Formula, Space group, Functional, Calculated band gap [eV]
Hf2TiSi2, C2/m, HSE06, 0.0